AlW2NbN4 (space group P3m1, no. 156)
functional: PET-OMat-S (machine-learned potential)
remark: without LO-TO splitting
highest optical phonon frequency at Γ: 807 cm^-1

Ti2Zr2Se7S (space group Cm, no. 8)
functional: HSE06+D3(BJ)
ΔHf: -1.43 eV per atom

InAl4SbAs4 (space group R3m), -0.5% biaxial strain in the (11-20) plane
functional: r²SCAN
strain energy Es: 0.556 meV/atom
average in-plane stress (tensile positive): -0.709 GPa

SnNbS2Se2 (space group P-3m1, no. 164), (0001) biaxial strain, ε = +2.4%
functional: r2SCAN+D3(BJ)
lowest zone-center optical phonon frequency (negative if imaginary): 29.88 cm^-1

niobium gallium carbide MAX phase, (10-10) biaxial strain, ε = +0.8%
functional: PBEsol+DMFT
calculated bandgap energy: 0.00 eV

LaCuO3 (space group R-3c)
functional: r²SCAN
unit-cell edge length a: 5.484 angstrom
lattice constant c: 13.18 angstrom
mass per unit volume: 7.266 g/cm³
mean nearest-neighbor separation: 2.052 angstrom
expt.: a = 5.499, c = 13.217 Å (trigonal)

GaMo2C (space group R3m, no. 160)
functional: TPSS
V/N: 13.1 Å³/atom

Mo3V3N4 (space group P4mm, no. 99)
functional: HSE06
DOS near EF (about ±0.2 eV): 0.302 states/eV per atom